Relaxed structures from a DFT study of Cu on Ga's site at the threading mixed (a+c) dislocation in GaN (P63mc)

They can include metastable forms and reference structures, such as a clean host or a free molecule. Learned potentials proposed many of the starting structures, and made any amorphous part.

The defect in the dipole's cell (CuGa335N336, charge +1, net moment 1 μB), relaxed in r2SCAN:
672
Lattice="19.2073 -19.3712 2.4399 18.9034 19.3712 -3.2153 0 0 10.3674" pbc="T T T"
N 16.948 12.001 -1.876
N 21.708 9.218 -1.775
N 20.164 11.988 -1.763
N 23.333 11.999 -1.794
N 15.463 14.852 -1.833
N 18.717 14.773 -1.672
Ga 13.677 10.162 -1.555
N 21.915 14.765 -1.644
Ga 28.032 7.474 -1.476
N 17.441 17.574 -1.467
Ga 26.447 10.171 -1.362
N 20.621 17.538 -1.445
Ga 16.89 10.121 -1.282
Ga 15.334 12.952 -1.332
Ga 24.905 7.437 -1.191
Ga 20.111 10.136 -1.152
Ga 23.295 10.165 -1.178
Ga 24.935 12.919 -1.185
Ga 26.583 4.744 -1.103
Ga 18.546 7.352 -1.142
Ga 21.755 7.392 -1.083
Ga 18.569 12.902 -1.138
Ga 21.77 12.91 -1.094
Ga 17.144 15.7 -1.021
Ga 28.647 2.203 -0.871
Ga 20.337 4.614 -0.91
Ga 23.506 4.65 -0.933
Ga 20.354 15.674 -0.949
Ga 35.331 0.995 -0.669
Ga 32.175 1.355 -0.681
Ga 25.496 1.922 -0.696
Ga 19.078 18.454 -0.731
Ga 19.151 1.822 -0.618
Ga 22.319 1.866 -0.627
Cu 30.553 -0.825 -0.415
Ga 21.069 -0.928 -0.288
Ga 24.241 -0.887 -0.314
Ga 27.419 -0.792 -0.311
N 7.075 4.641 -0.283
N 32.572 4.786 -0.312
Ga 12.851 0.539 -0.126
Ga 34.19 3.805 -0.107
N 10.35 4.575 -0.115
N 8.858 7.396 -0.064
Ga 26.227 -3.622 0.034
Ga 9.88 0.841 0.029
Ga 3.562 0.919 0.041
Ga 6.728 0.911 0.034
N 31.329 -4.394 0.128
N 10.521 10.207 0.099
N 12.117 7.325 0.217
Ga 16.794 -3.799 0.323
Ga 29.5 -3.569 0.265
Ga 5.44 3.695 0.258
Ga 8.65 3.663 0.328
Ga 28.021 -6.386 0.364
N 13.713 4.41 0.399
N 29.555 4.822 0.361
N 13.719 10.183 0.417
Ga 7.207 6.468 0.452
N 27.989 7.473 0.466
Ga 11.924 3.575 0.555
Ga 10.426 6.412 0.638
N 15.328 7.285 0.588
N 26.406 10.185 0.583
N 15.367 12.975 0.636
Ga 31.277 -6.302 0.729
N 12.202 -4.769 0.732
N 16.913 10.128 0.685
Ga 15.397 -6.585 0.842
Ga 31.193 4.069 0.771
N 26.601 4.693 0.837
N 18.566 7.333 0.822
N 24.894 7.421 0.755
N 20.113 10.138 0.806
N 23.277 10.169 0.773
N 18.567 12.92 0.822
N 24.892 12.947 0.764
N 10.641 -7.433 0.894
N 33.458 -1.648 0.944
N 17.134 4.504 0.93
N 21.761 7.377 0.871
Ga 12.08 9.203 0.864
N 21.746 12.93 0.859
N 17.123 15.729 0.941
N 23.528 4.623 1.018
Ga 13.672 6.288 1.014
Ga 29.611 6.628 0.964
N 20.316 15.705 1.007
Ga 13.843 -9.263 1.09
N 28.674 2.028 1.072
N 20.368 4.582 1.051
Ga 28.017 9.283 1.083
Ga 13.691 12.056 1.066
N 7.548 -7.384 1.239
Ga 13.845 -4.059 1.192
Ga 33.096 -3.542 1.2
Ga 15.275 9.174 1.185
N 19.033 18.493 1.223
Ga 12.275 -6.579 1.344
N 9.222 -4.664 1.269
N 35.338 1.034 1.289
N 32.188 1.342 1.259
N 19.178 1.778 1.341
N 22.346 1.833 1.33
N 25.513 1.876 1.26
Ga 26.502 6.542 1.336
Ga 24.876 9.255 1.349
Ga 16.929 11.985 1.34
N 16.018 1.632 1.357
Ga 28.21 3.857 1.444
Ga 16.952 6.4 1.404
Ga 18.507 9.202 1.401
Ga 23.336 11.996 1.439
Ga 15.44 14.802 1.373
Ga 10.69 -9.23 1.517
N 6.155 -4.606 1.492
N 30.249 -0.587 1.453
Ga 20.19 6.453 1.55
Ga 23.371 6.483 1.525
Ga 21.714 9.229 1.455
Ga 20.153 11.98 1.463
Ga 18.696 14.747 1.549
N 11.199 -1.983 1.564
N 24.252 -0.925 1.642
N 27.376 -0.855 1.634
Ga 15.617 3.504 1.594
Ga 21.897 14.749 1.585
N 8.053 -1.849 1.68
N 14.764 -1.368 1.707
N 17.909 -1.061 1.728
N 21.09 -0.967 1.669
Ga 35.136 -0.849 1.701
Ga 18.816 3.651 1.748
Ga 25.138 3.737 1.687
Ga 9.161 -6.5 1.785
N 4.889 -1.831 1.752
Ga 32.095 -0.585 1.82
N 12.835 0.57 1.804
Ga 22 3.699 1.773
N 34.152 3.872 1.818
Ga 17.423 17.534 1.753
Ga 20.595 17.513 1.782
Ga 10.828 -3.821 1.852
Ga 30.298 1.397 1.946
N 19.878 -3.752 2.027
N 23.04 -3.711 1.953
N 26.252 -3.67 1.998
N 3.585 0.943 1.997
N 6.751 0.94 1.989
N 9.895 0.883 1.98
Ga 23.977 0.95 2.048
Ga 27.157 1.033 1.964
N 23.065 -14.725 2.119
Ga 7.762 -3.707 2.132
Ga 17.677 0.827 2.109
Ga 20.814 0.909 2.083
Ga 33.837 2.021 2.074
N 19.898 -14.718 2.185
N 21.624 -6.486 2.195
N 24.819 -6.457 2.177
Ga 4.625 -3.69 2.247
N 29.52 -3.59 2.213
N 5.465 3.72 2.216
N 21.627 -11.978 2.27
N 24.824 -11.969 2.251
N 23.268 -9.223 2.264
N 26.484 -9.2 2.322
N 28.054 -6.407 2.329
N 16.773 -3.883 2.26
Ga 14.656 0.575 2.252
N 8.682 3.699 2.291
N 16.788 -14.642 2.385
N 18.472 -11.963 2.438
N 20.092 -9.244 2.365
N 18.473 -6.539 2.379
Ga 19.559 -1.885 2.445
Ga 22.72 -1.84 2.391
Ga 25.876 -1.789 2.391
Ga 29.015 -1.711 2.376
Ga 12.877 -1.397 2.407
Ga 9.702 -1.002 2.384
Ga 6.516 -0.93 2.446
N 7.23 6.489 2.412
Ga 19.601 -18.449 2.507
Ga 16.393 -2.036 2.537
Ga 3.342 -0.923 2.478
N 11.958 3.597 2.514
N 16.932 -9.258 2.628
N 31.103 3.739 2.582
N 10.462 6.432 2.605
Ga 21.474 -15.684 2.717
N 31.336 -6.29 2.705
Ga 21.495 -4.622 2.696
Ga 24.672 -4.584 2.674
Ga 11.562 1.7 2.713
Ga 2.038 1.847 2.722
Ga 8.382 1.818 2.721
Ga 5.207 1.85 2.705
Ga 18.34 -15.67 2.829
N 15.323 -11.938 2.766
Ga 23.237 -7.37 2.848
N 15.339 -6.56 2.781
Ga 27.922 -4.516 2.81
N 12.115 9.2 2.837
Ga 20.061 -12.915 2.942
Ga 23.22 -12.908 2.851
Ga 21.695 -10.152 2.941
Ga 24.871 -10.128 2.913
Ga 26.438 -7.334 2.905
Ga 18.39 -4.684 2.864
Ga 7.097 4.614 2.939
Ga 32.691 4.691 2.912
N 29.564 6.517 2.897
Ga 28.082 -10.116 3.037
N 13.785 -9.238 3.03
Ga 20.088 -7.408 2.957
N 13.728 -3.78 3.01
N 13.734 6.3 2.992
N 27.974 9.235 3.024
N 13.712 12.072 3.04
Ga 18.552 -10.157 3.125
Ga 29.676 -7.278 3.141
Ga 10.357 4.532 3.098
Ga 16.939 -12.872 3.187
N 12.2 -11.894 3.243
Ga 16.967 -7.44 3.243
N 33.098 -3.519 3.166
Ga 8.848 7.379 3.153
N 15.305 9.175 3.157
N 12.213 -6.526 3.283
Ga 15.318 -4.72 3.336
Ga 31.335 -4.418 3.341
N 26.455 6.493 3.277
N 24.852 9.234 3.295
Ga 10.487 10.192 3.311
N 16.947 12.002 3.308
N 15.463 14.853 3.35
N 28.139 3.767 3.377
N 16.979 6.381 3.37
Ga 12.078 7.298 3.427
N 18.521 9.199 3.362
N 21.709 9.217 3.409
N 20.164 11.989 3.42
N 23.334 11.997 3.39
Ga 15.411 -10.142 3.462
N 10.635 -9.205 3.458
N 15.542 3.52 3.528
N 20.182 6.428 3.507
N 23.342 6.45 3.476
N 18.715 14.777 3.512
N 21.914 14.766 3.54
Ga 13.831 -12.793 3.638
N 25.084 3.682 3.633
Ga 13.756 4.419 3.638
Ga 29.777 4.72 3.608
Ga 13.675 10.165 3.628
Ga 13.839 -7.44 3.683
N 9.102 -6.462 3.729
N 35.096 -0.819 3.654
N 18.773 3.621 3.706
N 21.955 3.656 3.727
Ga 28.055 7.443 3.71
N 20.618 17.54 3.739
N 17.434 17.584 3.715
N 10.733 -3.738 3.788
N 32.082 -0.545 3.771
Ga 15.295 7.291 3.799
Ga 26.453 10.162 3.823
Ga 12.265 -10.098 3.895
N 27.075 0.973 3.93
N 30.219 1.312 3.88
Ga 16.89 10.122 3.903
Ga 15.333 12.951 3.854
Ga 12.349 -4.724 3.977
N 20.758 0.86 4.036
N 23.909 0.896 4.004
N 33.84 2.094 4.017
Ga 18.547 7.353 4.042
Ga 24.915 7.429 3.993
Ga 20.112 10.137 4.032
Ga 23.298 10.162 4.006
Ga 18.568 12.904 4.046
Ga 24.937 12.916 3.999
Ga 10.706 -7.411 4.139
N 7.696 -3.659 4.079
Ga 33.457 -1.732 4.149
N 17.626 0.787 4.058
Ga 17.086 4.556 4.143
Ga 26.628 4.724 4.067
Ga 21.758 7.391 4.101
Ga 21.771 12.91 4.089
N 4.574 -3.652 4.199
N 14.619 0.548 4.185
Ga 23.516 4.65 4.25
Ga 17.144 15.706 4.164
Ga 20.354 15.675 4.235
N 22.673 -1.89 4.346
N 25.84 -1.845 4.349
N 28.971 -1.782 4.336
N 12.823 -1.325 4.343
N 9.643 -0.951 4.343
Ga 20.339 4.615 4.274
N 19.51 -1.939 4.4
N 3.289 -0.883 4.433
N 6.457 -0.884 4.402
Ga 32.148 1.334 4.396
Ga 28.56 2.096 4.36
N 19.616 -18.418 4.464
Ga 7.573 -7.382 4.482
Ga 9.251 -4.687 4.513
N 16.392 -2.114 4.488
Ga 35.313 0.974 4.508
Ga 25.454 1.914 4.489
Ga 19.076 18.456 4.454
N 21.447 -4.662 4.648
N 24.646 -4.617 4.635
Ga 30.311 -0.521 4.604
Ga 15.99 1.71 4.578
Ga 19.144 1.822 4.565
Ga 22.303 1.867 4.557
N 21.49 -15.661 4.67
Ga 6.148 -4.62 4.728
N 11.498 1.783 4.672
N 1.985 1.887 4.677
N 5.16 1.89 4.66
N 8.34 1.866 4.678
N 18.342 -15.642 4.779
N 23.229 -12.891 4.806
N 23.219 -7.385 4.804
N 18.315 -4.741 4.81
N 27.919 -4.551 4.78
Ga 11.147 -2.069 4.797
N 20.053 -12.9 4.891
N 21.681 -10.149 4.892
N 24.879 -10.122 4.871
N 20.045 -7.428 4.904
N 26.446 -7.343 4.869
Ga 8.022 -1.882 4.907
Ga 14.735 -1.285 4.944
Ga 17.886 -0.998 4.95
Ga 21.062 -0.927 4.896
Ga 24.222 -0.888 4.872
Ga 27.362 -0.81 4.857
N 7.074 4.642 4.901
N 32.556 4.756 4.854
N 28.108 -10.111 5.003
Ga 4.861 -1.853 4.98
N 16.908 -12.858 5.128
N 18.516 -10.159 5.07
N 29.714 -7.286 5.115
Ga 12.85 0.54 5.058
Ga 34.175 3.796 5.052
N 10.349 4.576 5.069
N 8.859 7.398 5.12
Ga 18.084 -17.503 5.225
N 16.899 -7.471 5.186
Ga 23.012 -3.678 5.18
Ga 26.212 -3.635 5.22
Ga 9.879 0.842 5.212
Ga 3.56 0.919 5.225
Ga 6.726 0.912 5.218
Ga 23.103 -14.752 5.348
N 15.201 -4.812 5.274
N 31.31 -4.379 5.303
Ga 19.863 -3.712 5.26
N 10.522 10.212 5.283
Ga 19.954 -14.754 5.421
N 15.356 -10.162 5.404
Ga 21.623 -6.461 5.427
Ga 24.799 -6.432 5.404
Ga 29.476 -3.553 5.439
Ga 5.439 3.695 5.442
N 12.117 7.327 5.401
Ga 21.659 -11.99 5.504
Ga 24.836 -11.978 5.478
Ga 23.274 -9.215 5.494
Ga 26.472 -9.195 5.545
Ga 28.019 -6.385 5.549
Ga 16.793 -3.799 5.507
Ga 8.65 3.664 5.512
Ga 16.866 -14.704 5.625
N 13.768 -12.843 5.571
Ga 20.119 -9.236 5.602
N 13.764 -7.479 5.623
Ga 18.494 -6.51 5.62
N 13.711 4.411 5.582
N 29.73 4.681 5.58
Ga 7.207 6.469 5.636
N 28.025 7.428 5.647
N 13.719 10.186 5.6
Ga 18.527 -11.983 5.677
Ga 11.924 3.576 5.739
N 12.203 -10.139 5.833
Ga 10.426 6.413 5.821
N 15.329 7.286 5.772
N 26.42 10.168 5.767
N 15.363 12.99 5.822
Ga 16.983 -9.265 5.872
Ga 31.271 -6.293 5.907
N 12.201 -4.771 5.916
N 24.905 7.415 5.939
N 16.912 10.132 5.869
N 24.897 12.94 5.948
Ga 15.405 -11.969 6.021
Ga 15.397 -6.585 6.026
Ga 31.32 3.719 5.981
N 26.629 4.687 6.006
N 18.567 7.334 6.006
Ga 12.08 9.206 6.048
N 20.114 10.138 5.989
N 23.281 10.166 5.956
N 18.567 12.923 6.005
N 21.747 12.929 6.043
N 10.641 -7.438 6.079
N 33.47 -1.648 6.123
N 17.136 4.505 6.113
Ga 29.66 6.543 6.092
N 21.766 7.376 6.055
N 17.123 15.737 6.124
N 20.372 4.582 6.234
N 23.539 4.622 6.202
Ga 13.672 6.288 6.198
N 20.317 15.706 6.191
Ga 13.845 -9.266 6.272
N 32.02 1.837 6.256
N 28.603 2 6.315
Ga 28.033 9.252 6.257
Ga 13.693 12.058 6.25
N 7.549 -7.39 6.425
Ga 13.844 -4.061 6.376
Ga 33.092 -3.564 6.379
Ga 15.275 9.176 6.368
N 19.036 18.496 6.407
Ga 12.286 -11.927 6.487
Ga 12.274 -6.582 6.528
N 9.222 -4.666 6.453
N 35.279 1.046 6.478
N 16.018 1.632 6.54
N 19.176 1.778 6.525
N 22.34 1.833 6.515
N 25.494 1.874 6.45
Ga 26.516 6.532 6.513
Ga 24.882 9.251 6.531
Ga 16.927 11.991 6.524
N 30.317 -0.526 6.579
Ga 28.238 3.851 6.606
Ga 16.953 6.401 6.587
Ga 18.508 9.204 6.584
Ga 21.716 9.228 6.638
Ga 20.153 11.98 6.646
Ga 23.338 11.994 6.623
Ga 15.437 14.824 6.564
Ga 10.694 -9.238 6.702
N 6.154 -4.607 6.677
N 11.199 -1.984 6.748
Ga 20.192 6.453 6.733
Ga 23.377 6.482 6.707
Ga 18.696 14.749 6.733
N 24.261 -0.924 6.827
N 27.405 -0.853 6.817
Ga 15.62 3.504 6.779
Ga 21.898 14.748 6.769
N 4.888 -1.831 6.936
N 8.053 -1.849 6.864
N 14.764 -1.368 6.891
N 17.91 -1.061 6.912
N 21.093 -0.967 6.854
Ga 35.137 -0.842 6.897
Ga 18.818 3.652 6.932
Ga 25.155 3.739 6.867
Ga 17.428 17.538 6.943
Ga 9.162 -6.503 6.969
Ga 10.828 -3.822 7.036
Ga 32.086 -0.763 7.041
N 12.834 0.57 6.988
Ga 30.273 1.355 7.029
Ga 22.006 3.7 6.956
N 34.104 3.897 7.011
Ga 20.598 17.513 6.966
N 23.04 -3.711 7.136
N 18.029 -17.46 7.181
N 19.878 -3.752 7.211
N 26.25 -3.669 7.182
N 3.578 0.944 7.181
N 6.749 0.94 7.172
N 9.893 0.883 7.164
Ga 23.969 0.952 7.236
Ga 27.128 1.031 7.165
N 23.064 -14.725 7.303
Ga 7.762 -3.708 7.316
Ga 17.676 0.826 7.293
Ga 20.811 0.909 7.268
Ga 33.79 2.048 7.263
N 19.895 -14.721 7.371
N 24.825 -11.967 7.436
N 23.268 -9.223 7.448
N 21.624 -6.486 7.379
N 24.819 -6.455 7.362
N 16.773 -3.884 7.444
Ga 4.625 -3.691 7.431
N 29.516 -3.529 7.389
Ga 14.656 0.575 7.436
N 5.461 3.72 7.4
N 21.626 -11.979 7.455
N 20.091 -9.246 7.549
N 26.487 -9.194 7.506
N 28.061 -6.391 7.513
N 8.68 3.699 7.474
N 16.787 -14.652 7.569
N 18.47 -11.967 7.622
N 18.472 -6.541 7.564
Ga 19.561 -1.886 7.629
Ga 22.727 -1.84 7.575
Ga 25.895 -1.789 7.578
Ga 29.057 -1.653 7.607
Ga 12.877 -1.398 7.591
Ga 9.702 -1.003 7.567
Ga 6.515 -0.93 7.629
N 7.229 6.489 7.596
Ga 19.596 -18.452 7.691
Ga 16.394 -2.037 7.721
Ga 3.341 -0.923 7.663
N 11.957 3.597 7.697
N 16.93 -9.261 7.814
N 10.462 6.431 7.788
Ga 21.472 -15.684 7.901
N 31.338 -6.279 7.886
Ga 21.495 -4.622 7.88
Ga 24.673 -4.582 7.86
Ga 11.562 1.7 7.897
Ga 2.03 1.848 7.906
Ga 8.38 1.818 7.905
Ga 5.204 1.851 7.888
Ga 18.337 -15.677 8.013
Ga 23.22 -12.907 8.035
N 15.321 -11.948 7.963
Ga 23.238 -7.37 8.033
N 15.339 -6.561 7.965
Ga 18.389 -4.685 8.048
Ga 27.93 -4.495 7.991
N 30.921 3.665 8.034
N 29.544 6.566 8.035
N 12.116 9.199 8.02
Ga 20.059 -12.917 8.126
Ga 21.695 -10.152 8.125
Ga 24.873 -10.125 8.097
Ga 20.088 -7.409 8.141
Ga 26.442 -7.326 8.089
Ga 7.095 4.614 8.122
Ga 32.644 4.679 8.148
Ga 28.083 -10.113 8.22
N 13.785 -9.242 8.212
N 13.727 -3.782 8.194
N 13.734 6.299 8.176
N 27.969 9.251 8.2
N 13.716 12.066 8.223
Ga 18.55 -10.16 8.309
Ga 29.677 -7.272 8.325
N 33.089 -3.477 8.348
Ga 10.356 4.531 8.282
Ga 8.848 7.378 8.336
N 15.306 9.173 8.34
Ga 16.936 -12.88 8.372
N 12.217 -11.902 8.422
Ga 16.965 -7.443 8.427
N 12.213 -6.529 8.467
Ga 15.318 -4.722 8.52
Ga 31.362 -4.421 8.546
N 28.068 3.805 8.535
N 26.445 6.505 8.459
N 18.521 9.198 8.546
N 24.849 9.24 8.478
Ga 10.488 10.191 8.494
Ga 15.406 -10.152 8.646
N 10.641 -9.214 8.642
N 16.979 6.38 8.553
Ga 12.078 7.297 8.611
N 30.652 2.314 8.741
N 15.543 3.519 8.713
N 20.18 6.428 8.691
N 23.339 6.45 8.659
Ga 13.818 -12.853 8.805
N 35.111 -0.798 8.844
N 25.07 3.681 8.815
Ga 13.756 4.418 8.822
Ga 29.603 4.858 8.824
Ga 13.839 -7.444 8.865
N 9.104 -6.466 8.912
N 32.108 -0.414 8.878
N 18.773 3.62 8.89
N 21.951 3.654 8.91
N 10.734 -3.74 8.971
Ga 15.295 7.289 8.983
Ga 12.269 -10.112 9.077
N 27.183 1.001 9.121
Ga 12.348 -4.727 9.161
N 17.631 0.787 9.242
N 20.77 0.861 9.222
N 23.943 0.901 9.192
N 33.846 2.122 9.219
Ga 10.707 -7.418 9.322
N 7.697 -3.661 9.262
Ga 17.087 4.555 9.327
N 4.575 -3.655 9.383
Ga 33.458 -1.657 9.367
N 14.621 0.548 9.369
N 22.685 -1.886 9.53
N 25.874 -1.821 9.532
N 12.825 -1.325 9.527
N 9.644 -0.952 9.527
N 19.597 -18.414 9.649
N 19.515 -1.938 9.584
N 29.001 -1.782 9.568
N 3.291 -0.883 9.617
N 6.458 -0.885 9.585
Ga 7.579 -7.393 9.663
Ga 9.252 -4.691 9.696
N 16.394 -2.114 9.672
N 21.45 -4.659 9.832
N 24.656 -4.607 9.82
Ga 15.993 1.708 9.762
N 5.162 1.89 9.843
N 21.481 -15.66 9.855
Ga 6.15 -4.625 9.911
N 11.499 1.782 9.855
N 1.989 1.888 9.859
N 8.341 1.865 9.862
N 18.319 -15.637 9.963
N 23.226 -12.89 9.989
N 23.222 -7.382 9.988
N 18.315 -4.742 9.994
N 27.93 -4.55 9.961
Ga 11.148 -2.071 9.981
N 20.045 -12.9 10.076
N 21.68 -10.149 10.076
N 24.878 -10.121 10.054
N 20.045 -7.428 10.088
N 26.448 -7.342 10.051
Ga 8.023 -1.883 10.09
Ga 14.736 -1.285 10.128
Ga 17.889 -0.998 10.133
N 28.107 -10.111 10.186
Ga 4.863 -1.855 10.164
N 16.896 -12.858 10.314
N 18.512 -10.161 10.254
N 29.717 -7.287 10.298
Ga 18.063 -17.497 10.408
N 16.896 -7.477 10.371
Ga 19.864 -3.712 10.443
Ga 23.016 -3.675 10.364
Ga 23.099 -14.752 10.532
N 15.202 -4.811 10.458
Ga 19.943 -14.754 10.604
N 15.342 -10.177 10.589
Ga 21.623 -6.46 10.611
Ga 24.803 -6.427 10.587
Ga 21.655 -11.99 10.687
Ga 24.834 -11.978 10.661
Ga 23.274 -9.213 10.677
Ga 26.471 -9.194 10.728
Ga 16.842 -14.699 10.813
N 13.714 -12.889 10.757
Ga 20.116 -9.237 10.785
N 13.764 -7.478 10.806
Ga 18.493 -6.513 10.804
Ga 18.518 -11.984 10.861
N 12.202 -10.132 11.017
Ga 16.975 -9.274 11.053
Ga 15.377 -11.989 11.192
Ga 12.267 -11.912 11.672
N 18.041 -17.45 12.359
